formula & space group & case & functional & remark & result \\
\hline
monoclinic Sc₄SbBi₃ & P2/c & - & TASK & - & DOS within ~0.4 eV of EF 0.127 states/eV per atom \\
MnP-type PdSi & Pnma & point defect Sn_Si, site fraction 1/16 & MS-PBEl & - & DOS within ~0.4 eV of EF 0.272 states/eV per atom \\
trigonal Mo₃HfSe₂Te₆ & P3m1 & point defect Sb_Te (site 6 of 6), site fraction 1/24 & HSE03 & - & DOS within ~0.4 eV of EF 0.180 states/eV per atom \\
tetragonal CrMoSc₂ & P4mm & point defect v_Cr[0], 32 atoms/cell & r²SCAN & - & DOS within ~0.4 eV of EF 0.980 states/eV per atom \\
trigonal Sn₂AuCo & P3̄m1 & point defect Ru_Co, site fraction 1/9 & HSE & - & DOS within ~0.4 eV of EF 0.410 states/eV per atom \\
hexagonal AuTa₄C₃ & P6₃/mmc & point defect In_Au, 25% In substitution & r²SCAN & - & DOS within ~0.4 eV of EF 0.344 states/eV per atom \\
orthorhombic Ti₂O₃ & Immm & point defect Zr_Ti, 7.14% Zr substitution & r²SCAN-L & - & DOS within ~0.4 eV of EF 0.460 states/eV per atom \\
orthorhombic Cu₃Co₄Ru & Pmmm & - & SOGGA & - & DOS within ~0.4 eV of EF 1.213 states/eV per atom; spin polarisation near the Fermi level -41.39 %; highest spin magnetic moment among all atomic sites 1.619 Bohr magnetons \\
tetragonal Ga₂FeRu₄Mg & P4/mmm & point defect Mg_Ga[0] (14-fold site), 32 atoms/cell & AM05 & not the ground state & DOS within ~0.4 eV of EF 0.902 states/eV per atom; spin polarisation near the Fermi level 4.09 %; cell spin magnetic moment 9.261 Bohr magnetons; highest spin magnetic moment among all atomic sites 2.324 Bohr magnetons \\
tetragonal CrGeO₄ & I4₁md & - & GGA-PBEsol & - & DOS within ~0.4 eV of EF 0.212 states/eV per atom; spin polarisation near the Fermi level 99.67 %; highest spin magnetic moment among all atomic sites 1.771 Bohr magnetons \\
tetragonal Bi₄BaO₆Br₂ & I4/mmm & point defect v_O[0] (next to 4 Bi), 26 atoms/cell & HSE06+D3(BJ) & - & DOS within ~0.4 eV of EF 0.039 states/eV per atom \\
Ta2SnTe6 & C2/m & - & HSE & - & DOS within ~0.4 eV of EF 0.358 states/eV per atom \\
tetragonal Mo₃B₂ & P4/mbm & point defect Ge_Mo (6-fold site), 16.7% Ge substitution & HSE03 & - & DOS within ~0.4 eV of EF 0.394 states/eV per atom \\
orthorhombic In₃Hf₅ & Cmmm & point defect v_Hf[0] (site 2 of 3), 32 atoms/cell & r²SCAN+SOC & - & DOS within ~0.4 eV of EF 0.809 states/eV per atom \\
trigonal AlCoFe & P3m1 & - & mBEEF & - & DOS within ~0.4 eV of EF 0.659 states/eV per atom; spin polarisation near the Fermi level -35.34 %; highest spin magnetic moment among all atomic sites 2.727 Bohr magnetons \\
cubic Al₂CuPd & Fm3̄m & point defect Ni_Pd, site fraction 1/8 & rMS-RPBEl & - & DOS within ~0.4 eV of EF 0.205 states/eV per atom \\
pyrite IrO₂ & - & point defect Si_O, site fraction 1/32 & HSE & - & DOS within ~0.4 eV of EF 0.453 states/eV per atom \\
hexagonal CuNiCo₄ & P6̄ & point defect Pd_Cu, site fraction 1/6 & r²SCAN & - & DOS within ~0.4 eV of EF 0.809 states/eV per atom; spin polarisation near the Fermi level -65.06 %; highest spin magnetic moment among all atomic sites 1.921 Bohr magnetons \\
LaZn2Al2 & I4/mmm & neutral Al vacancy, 25-atom cell & EV93 & - & DOS within ~0.4 eV of EF 0.389 states/eV per atom \\
tetragonal Au₉PdPt₂ & P4/mmm & point defect Cu_Au (site 2 of 4), site fraction 1/18 & HSE & - & DOS within ~0.4 eV of EF 0.272 states/eV per atom \\
tetragonal AlPt₃ & P4/mbm & - & HSEsol & - & DOS within ~0.4 eV of EF 0.390 states/eV per atom \\
CaPd2Zn2 & P4/mbm & Ag substituting for Pd, 1 in 12 & r²SCAN & - & DOS within ~0.4 eV of EF 0.335 states/eV per atom \\
tetragonal GaPdCoTi & I4̄m2 & point defect Pb_Ga, site fraction 1/8 & r²SCAN & - & DOS within ~0.4 eV of EF 0.645 states/eV per atom \\
La5GeSe4 & I4/m & neutral H interstitial, 30-atom cell & r²SCAN & - & DOS within ~0.4 eV of EF 0.453 states/eV per atom \\